Calculated properties

| Crystal | Symmetry | Case | Functional | Remark | Result |
|---|---|---|---|---|---|
| osmium ditelluride (OsTe₂) | Pnnm | As_Te center | r2SCAN with HSE06 band edges | - | (0/+) level relative to the valence band maximum 0.23 eV; (0/+) level's depth below the conduction band minimum 0.90 eV; (-/0) level relative to the valence band maximum 0.27 eV; (-/0) level's depth below the conduction band minimum 0.86 eV |
| Hg₂As₃Br | C2/c | Se_Br center | r2SCAN+rVV10 with HSE06 band edges | - | (-/+) level relative to the valence band maximum 0.47 eV; (-/+) level's depth below the conduction band minimum 0.99 eV |
| T-yttrium orthoniobate | - | self-localized hole | r2SCAN | - | stabilisation energy of the self-trapped state 0.40 eV; energy level above the valence band maximum 1.43 eV; lattice deformation energy 1.03 eV; hopping barrier 0.11 eV |
| SrV₄O₁₀ | P-1 | Sr–V antisite pair, charge: 0 | r2SCAN+U | ends as another defect, in which an exchanged atom lies far from the site that it was given | defect formation energy E_form of a closely spaced antisite pair 2.55 eV |
| CuGaTe₀.₂₀₈S₁.₇₉₂ | I-42d | randomly substituted solid solution | HSE06 | - | theoretical E_g (with SOC) 1.93 eV; theoretical bowing constant of the band gap 1.86 eV; E_g bowing b including spin-orbit effects 1.68 eV |
| Ba₂LaTaO₆ | P2₁/c | Vac_Ba center, growth conditions giving the lowest defect formation energy | r2SCAN with HSE06 band edges | further charges may be stable | midgap formation energy 0.33 eV |
| cubic rubidium trifluorocadmate | Pm-3m | (210) face, top layer a half layer of RbF, then CdF₂, from the bulk band edges | r2SCAN | - | ionization potential (IP) 6.32 eV |
| LaAu₂(SO₄)₄ | C2/m | (100) face, top layer 2 O, then 2 O, from the bulk band edges | r2SCAN | - | electron affinity (EA) 6.81 eV |
| HgIn₂Se₃ | C2/m | - | r2SCAN+rVV10 | - | electron affinity (EA) of a single layer 3.85 eV; layer thickness between outermost atomic planes 6.10 Å; center-to-center distance between adjacent layers in the bulk 8.86 Å; minimum interlayer atom–atom distance 3.72 Å |
| TaMn₂B₄ | Immm | (011) face, top layer a half layer of Ta, then Mn | r2SCAN | - | specific surface energy 3.38 J m⁻² |
| Sm₁₁Ni₄In₉ | Cmmm | Vac_Ni× center, under nickel-rich conditions | r2SCAN | - | E_f (unrelaxed) 0.82 eV; change in net magnetisation with 4f moments omitted 0.0 μ_B |
| SrTaF₇ | P2₁/m | (001) face, top layer a half layer of F, then a half layer of F and TaF₂ | r2SCAN | - | surface relaxation Δz of the outer F atoms (relative to the slab center, outward positive) -0.06 Å |